## C24H14N2O2S2 (P21/c)
revTPSS results
remark: doubtful
mean electron effective mass: 4.66 m_e

## HfIr5Al4 (P4/mmm), under uniaxial strain of +1.5% in the [001] direction
PET-OMat-S (machine-learned potential) results
volume: 14.5 Å³/atom